When AlGaP2Te4Se4 (P1) is calculated with GW (G₀W₀@PBE), the calculated Eg is 1.56 eV.

When Fe4PtPd (P2/m) is calculated with PBEsol+DMFT, the calculated Eg is 0.00 eV.

When HfZrO4 (Pc) is calculated with PBE0@PBE, the calculated Eg is 6.68 eV.

We ran r2SCAN on the (10-10) surface of YCu3Ga2 (P6_3/mmc) (10.6 Å film) and found that its calculated Eg is 0.00 eV.